Simulation summary

Calculations on LiAgCeCl$_6$ [P$\bar{3}$1c] with r²SCAN+rVV10 yield a Cl 3p-band center vs. VBM (occupied states) of -2.27 eV. With r²SCAN+rVV10, we obtain for Ba$_2$YAlS$_5$ [Cmc2$_1$] an energy offset between the first and second valence bands of 0.00 eV.